DFT results

When the recoil ejection of F from the surface of initially clean Al(110) surface with F at a coverage of 4.4 × 10¹⁴ cm⁻² (outermost F atom with 1 F-Al bond to the surface, 8.506 eV recoil along the outward surface normal, 0.90 nm² cell, 0 K, single trajectory) is calculated with r2SCAN molecular dynamics, the vertical rise Δz of F at 6.01 fs is 0.54 angstrom, the vertical rise Δz of F at 13.02 fs is 1.06 angstrom, the vertical rise Δz of F at 20.02 fs is 1.50 angstrom, the vertical rise Δz of F at 30.24 fs is 2.02 angstrom, the vertical rise Δz of F at 42.34 fs is 2.53 angstrom and the vertical rise Δz of F at 55.81 fs is 3.03 angstrom.